Computed values

Al₂AsP in Pm; PBE (remark: without LO-TO splitting); top zone-centre optical mode 420 cm⁻¹